First-principles data

* monoclinic HfO₂ in P2₁/c, S–Li complex (S_O–Liᵢ): r2SCAN (remark: a level of S_O–Li_i may be missing) metastable trap level E_t − E_v (+4/+3) 0.09 eV, metastable trap level E_t − E_v (+3/+2) 1.46 eV, metastable trap level E_t − E_v (+2/+1) 0.67 eV
* monoclinic ordered Hf₀.₅Zr₀.₅O₂ in Pc, Al–Si complex (Al_Hf–Si_Hf), ordered alloy phase: HSE06 (remark: some electrons of Al_Hf–Si_Hf(-3) may be the host's own) metastable trap level E_t − E_v (-2/-3) 4.75 eV, metastable trap depth E_c − E_t (-2/-3) 0.83 eV
* monoclinic ZrO2 in P21/c, Ca on Zr's site next to Ta on Zr's site: HSE06 metastable trap level E_t − E_v (0/-1) 0.69 eV, metastable trap depth E_c − E_t (0/-1) 4.51 eV